DFT results

Formula & Symmetry & Case & Theory & Calculated band gap Eg [eV] \\
\hline
zinc silicon nitride & P3m1 & (11-20) slab, film thickness 7.6 Å & HSEsol & 2.30 \\